DFT results

PBEsol gives C54 TiSi$_{2}$ with Mg substituted on Si sites at the (131) twin boundary (one solute atom per 0.73 nm², with a the shortest axis and c the longest) (remark: not checked against measurements) a minimum segregation energy over all sites, relative to a substitutional site in bulk TiSi$_{2}$ (negative if bound) of -0.74 eV.